| crystal | symmetry | system | theory | remark | result |
|---|---|---|---|---|---|
| reaction Ni(tmeda)* → Ni(CH3N(CH2)CH2CH2N(CH3)CH3)* + H* on Ni2Al3(10-11) | - | tmeda: tetramethylethylenediamine | non-spin-polarized r²SCAN+rVV10//rev-vdW-DF2 in VASP | the same calculation in rev-vdW-DF2 missed its lab check; these minima needn't be the lowest | activation barrier of the forward step, referenced to the local minimum just before the saddle point 1.468 eV; reverse barrier from the local minimum just after the transition state 1.602 eV |
| SiH3 adsorbed on Si-terminated TaSi2(10-12) precovered with 7.9 Br per nm² | - | surface cell area 1.53 nm² | rev-vdW-DF2 | the surface itself rearranges; an adsorbed state may be short-lived; the layer has a lower arrangement that the search missed; may include a further rebuilding of the surface | q_Bader(ads) 0.16 e; Δφ on adsorption -0.01 eV; ω_max of the adsorbate (harmonic) 2169 cm^-1 |
| reaction 1/2 [RuCl2(CO)3]2(g) + Zn(C2H5)2(g) → Ru(s) + ZnCl2(g) + C2H4(g) + C2H6(g) + 3 CO(g) | - | - | CCSD(T) with measured sublimation enthalpies | - | ΔrH(298 K) 0.59 eV |
| oxidative attack of ClO⁻ on the Si–Si bond of the SiF3–SiH3 cluster model of Si in water | - | microsolvated by 3 additional H2O, c(etchant) = 1 mol/L, oxidation in multiple steps | B3LYP-D4/C-PCM | this method missed its lab check; only the oxidant's O transfer was searched, and its Cl transfer may be much faster | free-energy increase ΔG at 25 °C between the two states identified by ωB97M-V as setting the barrier 58.1 kJ mol⁻¹ |
| amorphous indium gallium zinc oxide with an atomic ratio of In:Ga:Zn = 1:1:2 | - | O atom (bonded to 2 Ga and 1 Zn; 3.11 Å from the defect) at an O vacancy with one H 2.2 Å away (charge -1; as H on metal; the missing O was bonded to 2 Ga and 1 Zn; the metals nearest to the vacant site are Ga at 1.6 Å, Zn at 1.7 Å, Ga at 2.7 Å, Zn at 3.1 Å and Zn at 3.2 Å) | HSE06 on r²SCAN geometries | such values missed their lab check; a learned potential made the glass; metals trap two of the electrons, and in HSE06 such forms are almost never as stable as charge +1; includes a lasting rearrangement of the glass | C_Q(¹⁷O) 4.28 MHz |
| amorphous indium gallium zinc oxide with an atomic ratio of In:Ga:Zn = 3:1:1 | - | O atom (bonded to 3 In and 1 Ga; 3.96 Å from the defect) at an O vacancy holding two H (charge 0; as two H on metals; the missing O was bonded to 3 In and 1 Zn; nearest metals In at 2.1 Å, In at 2.1 Å, Zn at 2.3 Å, In at 2.5 Å and Zn at 2.9 Å) | r2SCAN | such values missed their lab check; a learned potential made the glass | C_Q(¹⁷O) 1.80 MHz; η (EFG) 0.73 |
| aqueous reaction with reactants NH2OH and SiH(OH)(SiH3)2 and products SiH(OH)(ONH2)(SiH3) and SiH4 | - | 1 M undissociated species in pure water, implicit solvent only | r²SCAN-D4/SMD//B3LYP-D4 | checked against only a few measurements | Gibbs free energy change for the reaction at 25 °C -93.6 kJ mol⁻¹ |
| Sb2Te3 | - | recoiling Te atom, tetradymite structure, bonded to 6 Sb, 140-atom cell at 0 K, at r2SCAN+rVV10's lattice, kicked about 3° off [11-20], 45° from pointing at a bonded neighbour, on a line that passes 0.2 Å from the Te atom 4.3 Å ahead, one trajectory after a recoil of 22.6 eV | PBEsol on r²SCAN geometries | not checked against measurements | maximum potential energy along the trajectory relative to the perfect crystal 13.14 eV |
| gaseous SeMe(NHtBu) | - | name: (tert-butylamido)(methyl)selenium | ωB97M-V without VV10//ωB97X-D3(BJ) | not checked against measurements | α_iso (static, electronic) 15.2 Å^3 |
| monoclinic ZrO2 | P21/c, no. 14 | substitutional niobium impurity at the zirconium site adjacent to an oxygen vacancy (Nb_Zr–V_O), charge +2, spin 1/2, on the O site with 3 Zr at a mean 2.09 Å, about C1 symmetry, nucleus: Nb with 6 O at 1.93 to 2.24 Å, part of the defect and with the most spin | r²SCAN on HSE06 geometries | transition-metal guests' couplings missed their lab check; much of the isotropic part may be the PAW potential's error; the PAW potential put a test molecule's isotropic part far off; the orbital term is left out, and may be large; in a test radical the isotropic part was over 25% off the all-electron value | isotropic part of the ⁹³Nb hyperfine tensor 110 MHz |
| AlN | - | substitutional germanium impurity at the aluminum site adjacent to a substitutional zinc impurity at the aluminum site (Ge_Al–Zn_Al), charge +1, spin 1/2, about C1 symmetry, nucleus: Zn with 4 N at 1.95 to 2.22 Å, part of the defect, 2.22 Å from the atom with the most spin | DD-PBE0 on HSE06 geometries | - | quadrupole coupling constant of ⁶⁷Zn 52.3 MHz; site spin magnetisation (Voronoi-cell integration) 0.048 electrons |
| amorphous Si3N4 terminated with 4.3 F atoms and 4.3 NH groups per nm² | - | etch step (*N)3SiF + CF4(g) → (*N)2SiF2 + *N(CF3) (CF4 breaking the Si-N back bond), attack on the 1.73 Å bond of the Si with pre-reaction bonds to F (1.58 Å) and N (1.73, 1.77, 1.80 Å), in a cell of 1.16 nm² | HSE06-D3(BJ)//r²SCAN+rVV10 | not checked against measurements; one patch of a glass that a learned potential made; one site of one small amorphous model; the surface is metastable, as it has a lower form | binding energy of the reactant to the surface (negative if bound) -0.23 eV; reaction energy from separated reactants to product at the most favorable site found -0.73 eV |